Computed values

Task: estimate the DFT (r2SCAN) result for Ba3CaPt8 (R3m).
Answer: imaginary part of the interband dielectric function at 3 eV 9.6 and imaginary part of the interband dielectric function at 5 eV 7.5

Q: What does DFT (r2SCAN) give for VMn3Rh4 (Pmmm)?
A: The imaginary part of the interband dielectric function at 3 eV is 16 and the imaginary part of the interband dielectric function at 5 eV is 9.5.